Simulation summary

the reaction HMe-amd* → Me-amd* + H* on Al/Ir-terminated IrAl(110), HMe-amd: N,N'-dimethylacetamidine, Me-amd: N,N'-dimethylacetamidinate / RPBE//rev-vdW-DF2 (remark: not checked against measurements) / surface reaction energy ΔE, each adsorbate in its own cell -0.70 eV